DFT results

At the DD-PBE0 on r²SCAN geometries level, an additional Co atom in phosphosilicate glass (PSG) containing one P atom for every eight Si atoms (charge +1, Fermi level at mid-gap, mean over cells' lowest sites) (remark: not checked against measurements; the glass is a bond-switching model) shows a solution energy relative to a free Co atom of -2.33 eV. According to harmonic transition-state theory on RPBE//rev-vdW-DF2, O$_2$* → 2 O* on CO-precovered Ru(0001) (9.8 CO/nm²) (1.02 nm² cell) (remark: any barrier to entering the layer is left out) has a log10(s$_r$) at 300 °C, with s$_r$ the reactive sticking coefficient without blocking by the layer of 0.0. At the DFT-r2SCAN level, a Zn atom (bonded to 4 O; 3.28 Å from the defect) at interstitial H (charge -1; as H on metal; nearest metals Ga at 1.6 Å, Zn at 2.1 Å, Ga at 2.3 Å, Ga at 2.9 Å and Ga at 3.1 Å) in amorphous Ga-Zn-O with Ga:Zn = 2:1 (remark: such values missed their lab check; a learned potential made the glass; usually not the lowest form at this charge; includes a lasting rearrangement of the glass) shows a ⁶⁷Zn NMR quadrupolar coupling parameter C_Q of 29.6 MHz and a quadrupole asymmetry parameter η of 0.54. At the RPBE level, an isolated aluminum adatom on the (111) surface of nickel subjected to 1.5% tensile biaxial strain (remark: the same calculation in r2SCAN+rVV10 missed its lab check on metal adatoms) shows an energy change on adsorbing an isolated atom on the surface (negative if bound) of -3.511 eV. At the HSE06 ΔSCF level, a Zn atom (bonded to 2 O at 1.95 to 1.97 Å and 1 Ga at 2.40 Å; 1.6 Å from the defect's centre; 0.6 Å into the amorphous InGaZn4O7 from the interface) at an O vacancy (charge 0; 2.0 Å into the amorphous InGaZn4O7 from the interface) in a stack of all-amorphous HfO$_2$-on-InGaZn$_4$O$_7$ stack (remark: atoms' shifts narrowly missed their lab check; one small model of the interface; includes a wider rearrangement of the stack; atoms move off their sites) shows a ΔE$_B$(Zn 2p) referenced to the average line position inside the a-InGaZn$_4$O$_7$ layer without the defect of 0.10 eV. At the r²SCAN+rVV10//rev-vdW-DF2 level, *SiH$_3$N(C(CH$_3$)(NCH$_3$))(CH$_3$) → *Me-amd + *SiH$_3$ on CoSi$_2$(110) (Co/Si-term.) (Me-amd: N,N'-dimethylacetamidinate) (remark: not checked against measurements) shows a reaction energy at infinite separation of the adsorbed species of -1.79 eV. At the DFT-HSE06 level, a H interstitial neighboring substitutional Mg on the Hf site in monoclinic hafnium dioxide (net spin 1 μB at charge -2 and 0 μB at charge -3, in a metastable form at charge -2) (remark: one charge is never the lowest (negative U); the pair isn't bound at some charges) shows a (-2/-3) level relative to the valence band maximum of 3.34 eV and a (-2/-3) level's depth below the conduction band minimum of 2.38 eV. According to r²SCAN on HSE06 geometries, substitutional Li on the Ga site neighboring substitutional In on the Ga site in wurtzite gallium(III) nitride (P6$_3$mc) (charge -1, spin 1/2, about Cs symmetry) has a summed spin population Σρ(Ga) of -0.03 electrons, a summed spin population Σρ(In) of 0.00 electrons, a summed spin population Σρ(Li) of 0.02 electrons and a summed spin population Σρ(N) of 1.01 electrons. At the HSE06 on r²SCAN geometries level, a Ga atom (bonded to 4 O at 1.82 to 1.94 Å) in amorphous 1:3:6 indium-gallium-zinc oxide (defect-free, quenched sample 7) (remark: such values missed their lab check; a learned potential made the glass) shows a ⁷¹Ga quadrupole coupling C_Q (eQV_zz/h) of 20.2 MHz. At the DFT-r2SCAN level, an O atom (neighbours Ga at 1.87 Å (which has 3 O), Ga at 1.89 Å (4 O), Zn at 2.05 Å (4 O); 2.21 Å from the defect) at an O vacancy holding one H (charge -1; as H on metal; the missing O was bonded to 1 In, 1 Ga and 1 Zn; nearest metals Zn at 1.7 Å, In at 2.0 Å, Ga at 2.6 Å, Ga at 3.4 Å and Ga at 3.6 Å) in amorphous InGaZnO$_4$ cooled from the melt at 3 K/ps (remark: such values missed their lab check; a learned potential made the glass; metals trap two of the electrons, and in HSE06 such forms are almost never as stable as charge +1) shows an oxygen-17 quadrupolar coupling C_Q of 5.36 MHz and a quadrupole asymmetry parameter η of 0.38. According to DFT-r2SCAN, cuprous iodide (F$\bar{4}$3m) (in shear on (111) along [-1-12], other stresses relaxed) (remark: this method missed its lab check) has an ideal shear strength (first maximum of the true stress) of 4.15 GPa and an ideal-strength-to-shear-modulus ratio of 0.361. At the RPBE//r²SCAN+rVV10 level, the reaction Al* + 3 F* + NMe3(g) → Al vacancy + AlF3(NMe3)(g) at a top Al atom (originally bonded to 6 F) on α-AlF$_3$(01$\bar{1}$2) at the hexacoordinated surface site (1.92 nm² cell) (remark: not checked against measurements) shows an energy change of the overall reaction per etched atom of 1.82 eV.